Task: estimate the r2SCAN molecular dynamics result for one impact of a neutral 75 eV Ar atom on pristine Mo(110) (incident perpendicular to a 0 K slab, targeted 0.1 Å from the uppermost Mo atom, undeflected path passing 0.10 Å from a top Mo atom and 1.47 Å from one 2.1 Å below the top) (remark: one trajectory, not a mean).
Answer: kinetic energy of the scattered Ar 16.51 eV, ratio of outgoing to incoming kinetic energy for scattered argon 22.0 %, polar exit angle θf of scattered Ar, measured from the normal 17 deg and angle between the incident and final velocities of the scattered Ar 163 deg

Task: estimate the r2SCAN molecular dynamics result for one impact of a neutral 75 eV Ar atom on Si(100)-(2×1):Cl with one Cl per dimer Si atom (impinging along the normal 0.1 Å from the top atom (Cl), path 0.10 Å from Cl raised 1.9 Å above the top and 0.67 Å from Si at the top, 0 K substrate) (remark: not checked against measurements; the slab is thin for this impact; one trajectory, not a mean).
Answer: kinetic energy of the scattered Ar 0.43 eV, ratio of outgoing to incoming kinetic energy for scattered argon 0.6 %, polar exit angle θf of scattered Ar, measured from the normal 25 deg and angle between the incident and final velocities of the scattered Ar 155 deg

Task: estimate the r2SCAN molecular dynamics result for one impact of a neutral 25 eV Ar atom on β-Si3N4(0001) with 6.0 F and 6.0 NH per nm² (incident along the normal, on a line that passes 0.15 Å from H 0.7 Å above the top and 0.52 Å from N 0.2 Å below the top, slab at 0 K) (remark: not checked against measurements; the slab is thin for this impact; one trajectory, not a mean).
Answer: kinetic energy of the scattered Ar 2.45 eV, ratio of outgoing to incoming kinetic energy for scattered argon 9.8 %, polar exit angle θf of scattered Ar, measured from the normal 21 deg and angle between the incident and final velocities of the scattered Ar 159 deg

Task: estimate the r2SCAN molecular dynamics result for one impact of a neutral 25 eV Ar atom on hydroxylated monoclinic HfO2(-111), with 2.3 terminal OH and 2.3 bridging OH per nm², after adding 6.1 HF per nm² (incident along the surface normal, aim point 0.1 Å from the topmost Hf, trajectory 1.56 Å from one H (0.9 Å above the top) and 1.62 Å from another H (0.8 Å above the top), T = 0 K) (remark: not checked against measurements; the total energy wasn't well conserved; one trajectory, not a mean).
Answer: kinetic energy of the scattered Ar 0.09 eV, ratio of outgoing to incoming kinetic energy for scattered argon 0.4 %, kinetic energy of the HF ejected from the front 1.94 eV and rotational and vibrational kinetic energy of the HF ejected from the front (as it comes clear) 0.05 eV

Task: estimate the r2SCAN molecular dynamics result for one impact of a neutral 25 eV Ar atom on SiO2 α-quartz (0001) with 9.7 geminal Si–OH per nm², following replacement of 6.3 OH per nm² with F (incident along the normal, aimed at a point 0.1 Å from the highest Si atom, on a line that passes 1.10 Å from F 0.1 Å above the top and 1.50 Å from O 0.4 Å below the top, slab at 0 K) (remark: not checked against measurements; the total energy wasn't well conserved; one trajectory, not a mean).
Answer: kinetic energy of the scattered Ar 1.14 eV and ratio of outgoing to incoming kinetic energy for scattered argon 4.6 %

Q: What does RPBE molecular dynamics give for one impact of a neutral 50 eV Ar atom on GaN(0001), with three Cl for every four top Ga atoms (incident along the normal, on a line that passes 1.42 Å from Cl 1.8 Å above the top and 0.16 Å from Ga 0.1 Å below the top, slab at 0 K) (remark: not checked against measurements; one trajectory, not a mean)?
A: The kinetic energy of the scattered Ar is 7.51 eV and the ratio of outgoing to incoming kinetic energy for scattered argon is 15.0 %.